DFT results

Calculations on the CuO(101) surface (P4₂/mmc, no. 131) (7.6 Å slab) with LDA yield an electronic density of states near the Fermi level (within about 0.2 eV) of 0.711 states/eV per atom.